Q: What does DFT-r2SCAN give for Sc2AlN3 in Immm (under an applied pressure of 6 GPa)?
A: The V/N is 10.2 Å³/atom.

Task: estimate the r2SCAN-L result for ScTiSnN in P-3m1.
Answer: V/N 15.7 Å³/atom

Task: estimate the PET-OMat-S (machine-learned potential) result for MoSnO4 in P2_13.
Answer: V/N 18.1 Å³/atom

Q: What does DFT-PBEsol give for ScGaN2 in R-3m (under an applied pressure of 2.5 GPa)?
A: The V/N is 10.2 Å³/atom.